With r2SCAN+rVV10, we obtain for a neutral O atom on C's site in hydrogen-covered (11-20) surface of 4H-SiC (simulation cell of area 1.07 nm²) (remark: this method missed its lab check; includes a rearrangement of the surface; other bonds change too; the dopant has lost some of that site's bonds) a segregation energy from the fifth atomic layer to the top atomic layer (negative if favourable) of -0.89 eV and a segregation energy from the fifth atomic layer to the second atomic layer (negative if favourable) of -0.59 eV.
Calculations on a neutral Sb atom on N's site in clean (11-20)-oriented GaN surface (surface supercell of 1.14 nm²) with RPBE//r2SCAN+rVV10 (remark: r2SCAN+rVV10 missed its lab check) yield a segregation energy from the fifth atomic layer to the top atomic layer (negative if favourable) of -6.01 eV and a segregation energy from the fifth atomic layer to the fourth atomic layer (negative if favourable) of -0.12 eV.